First-principles data

crystal  symmetry  case  theory  largest lasting moment of a d shell in the paramagnet [μB]  largest instantaneous moment of a d shell [μB]
V2NbHfC4  R3m, No. 160  Mn substitutional on vanadium (site 1 of 4), 25% Mn  PBEsol+DMFT  1.893  2.520